DFT results

crystal & symmetry & method & bare Drude plasma energy [eV] & minimum principal-axis bare plasma energy ħω_p,min [eV] & lowest volume plasmon energy Ep [eV] & plasmonic figure of merit −ε′/ε″ at 633 nm & solar absorptance of an opaque sample [%] & visible light transmittance of a 10 nm film [%] \\
\hline
orthorhombic SrAu & Pnma, orthorhombic & r2SCAN & 3.55 & 3.05 & 7.52 & 0.93 & 41 & 56 \\
trigonal TaWMo & P3m1, trigonal & r2SCAN & 7.03 & 6.89 & 10.58 & 0.08 & 35 & 18 \\